With r2SCAN, we obtain for NaNO₂ (Imm2) a largest squared coupling factor of the longitudinal thickness mode of 1.1 %, a piezoelectric charge coefficient d33 along the direction of its maximum of 9.0 pC/N, a piezoelectric coefficient e33 along the direction of its maximum of 0.11 C m⁻², a maximum piezoelectric voltage constant g33 of 251.0 mV m/N, a hydrostatic piezoelectric charge coefficient of 1.9 pC/N and a max. piezoelectric shear coefficient d_shear of 22.1 pC/N.
With r2SCAN, we obtain for BeMg₂P₂ (P3m1) an average volume per atom of 17.8 Å3/atom.